DFT-r2SCAN predicts that a neutral Ca vacancy in Ca2BiO2(AsO4) [Cmc21] (Ca-rich) has a net magnetic moment change Δμ of 0.0 μ_B.